Simulation summary

r²SCAN+rVV10 predicts that PdTeBrCl (#2) has an effective mass of holes in a direction inclined at 23° to [11−1] of 0.62 mₑ, an effective mass of holes in a direction inclined at 9° to [1−10] of 3.2 mₑ and an effective mass of holes in a direction inclined at 9° to [101] of 4.8 mₑ.